Computed values

Formula, Case, Theory, Remark, E_seg relative to a substitutional site in bulk CuAl2 (negative if bound) [eV]
substitutional Ta on the Cu sublattice at the (211) twin boundary in θ-CuAl2, "substitutional at the most open Cu site, one solute per 0.74 nm²", r²SCAN, "not checked against measurements; a lower, rearranged form isn't counted", -0.89